{"formula": "YCo4Au3O12", "sg": "Im-3", "xc": "r²SCAN+U", "EFG V_zz (Y) [×10²¹ V/m²]": 0.00, "EFG V_zz (Co) [×10²¹ V/m²]": -1.37, "η of the EFG at Co": 0.00, "magnitude of the Co quadrupole coupling constant [MHz]": 13.9, "highest-frequency Co NQR line [MHz]": 2.97, "EFG V_zz (O) [×10²¹ V/m²]": -13.3}
{"formula": "Cd2PbAs2", "sg": "P-3m1, trigonal", "xc": "r²SCAN+rVV10", "average volume of cadmium atoms by Bader partitioning [Å³]": 21.5, "average volume of lead atoms by Bader partitioning [Å³]": 25.8, "average volume of arsenic atoms by Bader partitioning [Å³]": 28.1}
{"formula": "Na2Ba6Mn2Ru2O17", "sg": "P6_3/mmc, hexagonal", "xc": "r²SCAN+U", "2p orbital population per O atom (occupied states)": 5.0, "occupied O 2p band center relative to the valence band maximum [eV]": -2.96}
{"formula": "BaAuIn2", "sg": "Cmcm, orthorhombic", "xc": "DFT-r2SCAN", "wavelength of the dip in reflectivity [nm]": 460, "reflectance at the dip [%]": 53}
{"formula": "NaLiZn2F8", "sg": "C2/m, monoclinic", "xc": "DFT-HSE06", "theoretical band gap E_g [eV]": 2.19}
{"formula": "K2ZnPo2", "sg": "Ibam", "xc": "r²SCAN+rVV10", "average volume per atom [Å3/atom]": 37.2}
{"formula": "HfTi2Nb", "sg": "P21/m", "xc": "DFT-r2SCAN", "average volume per atom [Å3/atom]": 18.8}
{"formula": "Ti9Nb4Al11", "sg": "Cmmm, orthorhombic", "xc": "DFT-r2SCAN", "mean net atomic charge of Ti from Bader analysis [e]": 0.79, "mean net atomic charge of Nb from Bader analysis [e]": -0.20, "mean net atomic charge of Al from Bader analysis [e]": -0.57}